DFT results

compound  space group  system  method  remark  result
beta-Si3N4  P6_3/m  Fe_i, charge 0, spin 1, about S6 symmetry, nucleus: N with 3 Si at 1.73 Å, 4.44 Å from the atom with the most spin, mean of 6 alike  r²SCAN on HSE06 geometries  in a test radical the isotropic part was over 25% off the all-electron value  isotropic ¹⁴N hyperfine coupling a -0.48 MHz; axial ¹⁴N hyperfine coupling b (A∥ = a + 2b) 0.06 MHz
wurtzite GaN  P63mc  interstitial Fe, charge +2, spin 2, about Cs symmetry, nucleus: N with 4 Ga at 1.97 to 2.00 Å, 2.45 Å from the atom with the most spin, mean of 2 alike  DD-PBE0 on HSE06 geometries  -  isotropic ¹⁴N hyperfine coupling a 4.28 MHz; axial ¹⁴N hyperfine coupling b (A∥ = a + 2b) 0.85 MHz; quadrupole coupling eQVzz/h of ¹⁴N -0.59 MHz; net spin on the atom (in its Voronoi cell) 0.050 electrons
sinoite (Si2N2O)  -  V_Si-O_N complex, charge 0, spin 1/2, about C1 symmetry, nucleus: N with 1 N at 1.39 Å and 2 Si at 1.85 to 1.93 Å, with the most spin  PBEsol on HSE06 geometries  -  isotropic ¹⁴N hyperfine coupling a 15.1 MHz; axial ¹⁴N hyperfine coupling b (A∥ = a + 2b) 25.1 MHz; quadrupole coupling eQVzz/h of ¹⁴N 3.83 MHz; net spin on the atom (in its Voronoi cell) 0.481 electrons
wurtzite AlN  P6_3mc  V_Al-B_Al complex, charge -2, spin 1/2, about C1 symmetry, nucleus: N with 1 B at 1.68 Å and 3 Al at 1.92 to 1.94 Å, 2.5 Å from the atom with the most spin  PBEsol on HSE06 geometries  -  isotropic ¹⁴N hyperfine coupling a 13.7 MHz; axial ¹⁴N hyperfine coupling b (A∥ = a + 2b) 4.14 MHz; quadrupole coupling eQVzz/h of ¹⁴N 1.43 MHz; net spin on the atom (in its Voronoi cell) 0.080 electrons
corundum (Al2O3)  -  N_O-C_O complex, charge +2, spin 1/2, about C1 symmetry, nucleus: N with 1 C at 1.41 Å and 4 Al at 1.92 to 2.25 Å, part of the defect, 1.41 Å from the atom with the most spin  PBEsol on HSE06 geometries  -  isotropic ¹⁴N hyperfine coupling a -0.11 MHz; axial ¹⁴N hyperfine coupling b (A∥ = a + 2b) 7.61 MHz; quadrupole coupling eQVzz/h of ¹⁴N 2.54 MHz; net spin on the atom (in its Voronoi cell) 0.144 electrons
c-Si  -  N_Si-Al_Si complex, charge -1, spin 1/2, about Cs symmetry, nucleus: N with 2 Si at 1.79 Å and 1 Al at 1.95 Å, part of the defect, 3.03 Å from the atom with the most spin  PBEsol on HSE06 geometries  -  isotropic ¹⁴N hyperfine coupling a 37.8 MHz; axial ¹⁴N hyperfine coupling b (A∥ = a + 2b) 1.93 MHz; quadrupole coupling eQVzz/h of ¹⁴N -1.68 MHz; net spin on the atom (in its Voronoi cell) 0.070 electrons
bixbyite In2O3  Ia-3  N on O's site next to Si on In's site, charge +1, spin 1/2, on the In site with 6 O at a mean 2.19 Å, about C1 symmetry, nucleus: N with 3 In at 2.08 to 2.14 Å, part of the defect and with the most spin  HSE06 hybrid DFT  this charge is never the stable one  isotropic ¹⁴N hyperfine coupling a 30.5 MHz; axial ¹⁴N hyperfine coupling b (A∥ = a + 2b) 40.3 MHz; quadrupole coupling eQVzz/h of ¹⁴N 4.35 MHz; field-gradient asymmetry η 0.02; net spin on the atom (in its Voronoi cell) 0.910 electrons; net s spin on the atom (in its PAW sphere) 0.022 electrons
monoclinic HfO2  -  Si_Hf-N_O complex, charge 0, spin 1/2, on the O site with 4 Hf at a mean 2.20 Å, about C1 symmetry, nucleus: N with 1 Si at 1.77 Å and 3 Hf at 2.38 to 2.78 Å, part of the defect and with the most spin  HSE06 hybrid DFT  this charge is never the stable one  isotropic ¹⁴N hyperfine coupling a 25.5 MHz; axial ¹⁴N hyperfine coupling b (A∥ = a + 2b) 35.6 MHz; quadrupole coupling eQVzz/h of ¹⁴N 4.82 MHz; field-gradient asymmetry η 0.83; net spin on the atom (in its Voronoi cell) 0.774 electrons; net s spin on the atom (in its PAW sphere) 0.019 electrons